Formula & Space group & Case & Method & Remark & Result \\
\hline
ordered Mg0.5Zn0.5O & P3m1 & neutral oxygen monovacancy (VO) (next to 4 Zn), 32-atom supercell, referenced to the pure elements & GGA-PBEsol & - & defect formation energy 3.94 eV \\
Mg2Zn(001) & C2/c & slab thickness = 10.0 Å & GGA-PBE & - & surface energy 0.56 J/m2 \\
LaSi2TaO8(100) & I-4m2 & slab thickness = 10.3 Å & PBE0@PBE & - & computed smallest direct gap 5.765 eV \\
MgCdZn4O6 & P3m1 & substitutional manganese impurity at the zinc site (MnZn) (site 2 of 4), with 6.25% manganese & r²SCAN & - & lattice constant a 3.297 Å; lattice constant c 16.09 Å; mean distance from the doped site to its 4 nearest neighbours 2.046 Å; change in volume per atom 0.498 % \\
CrF3 & R-3c & neutral hydrogen in an interstitial position (H_i), supercell of 32 atoms, under chromium-rich conditions & SCAN & doubtful: it includes the strain energy of another functional's geometry & defect formation energy 1.83 eV \\
CrNbO4 & I-4m2 & - & AM05 & doubtful: it includes the strain energy of another functional's geometry & energy of formation -2.29 eV/atom \\
Sr2CN2Cl2(010) & C2/m & slab thickness = 4.2 Å & revPBE+D3(BJ) & - & electron affinity 1.78 eV \\
MgSiAs2(11-20) & P3m1 & slab thickness = 4.0 Å & PBEsol+D3(BJ) & doubtful: it includes the strain energy of another functional's geometry & surface energy 0.59 J/m2 \\
tetradymite-type Sb2SeTe2 & R-3m & two-dimensional crystal, 1 layer thick & PBE+D3(BJ) & - & electron affinity 4.19 eV \\
ordered In0.5GaAl0.5O3 & R3 & neutral indium monovacancy (VIn), 40-site supercell & GGA-PBE & - & mean outward shift of the defect site's first shell of neighbours 0.114 Å; largest shift of a host atom 0.214 Å \\
Mn3PtNi2Sb3 & P3m1 & neutral oxygen in an interstitial position (O_i), 36-atom supercell, referenced to the pure elements & GGA-PBEsol & - & defect formation energy -0.11 eV \\
ordered Mg0.625Zn0.375Se0.75Te0.25 & P1 & - & LDA & - & mean distance from Mg to its 4 nearest neighbours 2.589 Å \\
NbMn & R-3m & - & GGA-PBEsol & - & density of states within about 0.2 eV of the Fermi level 1.000 states/eV per atom; mean Fermi velocity 4.448 10⁵ m/s \\
WVSe4 & P-6m2 & - & PBE+D3(BJ) & - & density of states within about 0.4 eV of the Fermi level 0.292 states/eV per atom; spin polarisation near the Fermi level -19.88 %; largest spin moment on one atom 0.838 μB \\
ZnSiPAs & - & (11-20)-oriented film, ~8 Å thick, indexed on the ordered crystal's axes & GGA-PBEsol & - & ionization energy 4.95 eV \\
Cd2YBiO4Br2 & Pm & substitutional sulfur impurity at the bromine site (SBr) (2-fold site), with 25% sulfur & GGA-PBEsol & - & net spin moment of the cell 1 μB; largest spin moment on one atom 0.370 μB \\
LuF3 & P-3m1 & (10-10) surface, 6.7 Å film & GGA-PBE & - & mean distance to the nearest neighbour 2.154 Å; distance between the film's outermost nuclei 5.361 Å; shortest distance between two atoms 2.140 Å \\
ordered Sc0.5Al0.5N(110) & P4/mmm & slab thickness = 12.9 Å & MACE-MPA-0+D3(BJ) (machine-learned potential) & - & surface energy 1.52 J/m2 \\
RuCoNi(11-20) & P3m1 & slab thickness = 6.4 Å & vdW-DF-cx & - & density of states within about 0.2 eV of the Fermi level 1.482 states/eV per atom; spin polarisation near the Fermi level -15.78 %; largest spin moment on one atom 1.708 μB \\
ferroelectric LiTaO3(11-20) & R3c & slab thickness = 10.4 Å & GGA-PBE & - & mean distance to the nearest neighbour 1.906 Å; distance between the film's outermost nuclei 9.829 Å; shortest distance between two atoms 1.804 Å \\
AuCuSn2 & P-3m1 & - & PET-OMat-S (machine-learned potential) & - & lowest optical phonon at the zone centre (negative if imaginary) 75.47 cm⁻¹ \\
PbSnI6 & R3 & two-dimensional crystal, 1 layer thick & HSE06@PBE & - & ionization energy 6.67 eV \\
HfZrC2 & R-3m & B substituting for C, 1 in 32 & r²SCAN & doubtful & substitution energy 1.49 eV \\
TiNb2Al9 & C2/m & neutral Nb vacancy, 36-atom cell, from the pure elements & GGA-PBE & - & defect formation energy 2.54 eV \\
MoTa3O8 & Cm & - & r²SCAN & - & density of states within about 0.4 eV of the Fermi level 0.162 states/eV per atom; spin polarisation near the Fermi level -53.15 %; largest spin moment on one atom 1.219 μB \\
Zr4CN3(010) & C2/m & slab thickness = 8.1 Å & r²SCAN & - & work function 2.66 eV \\
SnPbSi4Ge6 & Cm & - & GGA-PBE & doubtful: the gap is so narrow that the bands may be crossed or inverted & computed smallest direct gap 0.107 eV \\
BAlN2 & P-4m2 & substitutional oxygen impurity at the nitrogen site (ON), ε_biaxial = -1%, strain plane (001) in the ordered-cell basis, O doping level 6.25% & PW91 & doubtful: the moment doesn't fit the electron count, so bands are partly filled on this k-mesh & computed widest gap near the Fermi level 2.060 eV; computed gap between filled and empty levels 0.000 eV \\
HfO2 & P42/nmc & substitutional silicon impurity at the hafnium site (SiHf), site fraction 1/8 & GGA-PBEsol & - & lattice constant a 3.551 Å; lattice constant c 5.021 Å; mean distance from the doped site to its 4 nearest neighbours 1.703 Å; change in volume per atom -2.208 % \\
GeSi2N4(010) & P21/m & slab thickness = 5.9 Å & PBE+D3 & - & ionization energy 6.19 eV \\
Mg3Li2Au(10-10) & P-3m1 & slab thickness = 8.0 Å & GGA-PBEsol & - & work function 3.28 eV \\
PdNiGe2 & Pmn21 & - & GGA-PBE & doubtful: it includes the strain energy of another functional's geometry & energy of formation -0.33 eV/atom \\